crystal	case	theory	Pb charge in Knizia's intrinsic atomic orbital scheme [e]	intrinsic atomic orbital charge on the imidazole ligand [e]	average H2O ligand charge (IAO) [e]	most positive H atomic charge (IAO) [e]
aqueous [Pb(C3H4N2)(H2O)3]²⁺	distorted seesaw, singlet, ligand bound by 1 ring N, protonated at ring N; ligand, in any protonation state: imidazole	ωB97M-V/SMD//B3LYP-D4 with no outer waters	1.36	0.26	0.13	0.433